According to r2SCAN, Al₃₁Ge₁₆AsTe₁₆ (P2, monoclinic) has a G of 28 GPa and a Young's modulus E of 71 GPa.

According to r²SCAN+rVV10, PbPr₂I₂ (R3̄m, rhombohedral) has a G of 13 GPa and a Young's modulus E of 33 GPa.

According to r2SCAN, HfTi2N3 (Immm) has a G of 180 GPa and a Young's modulus E of 444 GPa.

According to r2SCAN, Bi₁₃O₂₀ (I23, cubic) has a G of 33 GPa and a Young's modulus E of 83 GPa.

According to r²SCAN+U, CaMn₂O₄ marokite has a G of 79 GPa and a Young's modulus E of 196 GPa.

According to r2SCAN, Hg₄CdSe₅ (I4̄, tetragonal) has a G of 14 GPa and a Young's modulus E of 38 GPa.

According to r2SCAN, Sc₃MgCo₂ (P4/mmm, tetragonal) has a G of 51 GPa and a Young's modulus E of 123 GPa.

According to r²SCAN+rVV10, Hg₃Se₂S (Cc, monoclinic) has a G of 13 GPa and a Young's modulus E of 35 GPa.

According to r2SCAN, Ga₇Al₂₄CrN₃₂ (Cm, monoclinic) has a G of 120 GPa and a Young's modulus E of 301 GPa.

At the r2SCAN level, ZrPtCu4 (F-43m) shows a G of 76 GPa and a Young's modulus E of 199 GPa.

At the PBEsol level, Ti₂Ge₃Si (Pmma, orthorhombic) shows a G of 90 GPa and a Young's modulus E of 217 GPa.

At the r2SCAN level, TmMn₄Al₈ (I4/mmm, tetragonal) shows a G of 85 GPa and a Young's modulus E of 197 GPa.

At the r2SCAN level, Ca₄Hf₄O₁₁ (Pm, monoclinic) shows a G of 90 GPa and a Young's modulus E of 225 GPa.

According to r2SCAN, Ge2Te3 (P-31m) has a G of 11 GPa and a Young's modulus E of 27 GPa.

At the r²SCAN+U level, Ca₂TaMoO₆ (P2₁/c, monoclinic) shows a G of 89 GPa and a Young's modulus E of 228 GPa.

At the r2SCAN level, Ru₅PtGa₆ (Immm, orthorhombic) shows a G of 103 GPa and a Young's modulus E of 268 GPa.

According to r2SCAN, cubic aluminum fluoride has a G of 84 GPa and a Young's modulus E of 210 GPa.

At the r2SCAN level, ZrCuZn₅ (Pnma, orthorhombic) shows a G of 43 GPa and a Young's modulus E of 115 GPa.

At the r2SCAN level, Ir₃Si (Cmcm, orthorhombic) shows a G of 80 GPa and a Young's modulus E of 220 GPa.

According to r2SCAN, CaScO₂Cl (C2/m, monoclinic) has a G of 25 GPa and a Young's modulus E of 66 GPa.

According to r2SCAN, Dy₃Co₃Cu (Cmcm, orthorhombic) has a G of 34 GPa and a Young's modulus E of 90 GPa.

According to r²SCAN+rVV10, cobalt mercury selenocyanate (I4̄, tetragonal) has a G of 6 GPa and a Young's modulus E of 16 GPa.

According to r²SCAN+rVV10, Au₂SnSe₃ (Cc, monoclinic) has a G of 10 GPa and a Young's modulus E of 27 GPa.

At the r2SCAN level, BaHgSe₂ (Pmc2₁, orthorhombic) shows a G of 16 GPa and a Young's modulus E of 42 GPa.